DFT results

* InAl3B2N6 [P3m1], at 10 GPa: HSE06@PBE calculated smallest direct gap 2.260 eV
* C<sub>5</sub>FeO<sub>5</sub> [C2/c], pressure: 2 GPa: HSE06+D3 calculated smallest direct gap 4.822 eV
* Pb<sub>4</sub>Sn<sub>3</sub>Te<sub>7</sub> [R3m]: r²SCAN calculated smallest direct gap 0.629 eV
* SiSe<sub>2</sub> [P-3m1], +2.25% equibiaxial strain in (0001), other strain components zero: M06-SX calculated smallest direct gap 2.015 eV, hole mass (harmonic mean over directions) 0.370 m_e